DFT results

rev-vdW-DF2 run on H2O2 adsorbed on Rh(111) precovered with 3.0 PF3 per nm², 1.01 nm² cell finished: d_min(O–Rh), adsorbate O to surface Rh = 2.21 Å, longest O–H bond in the adsorbed species = 1.00 Å, O–O bond length in the adsorbate = 1.49 Å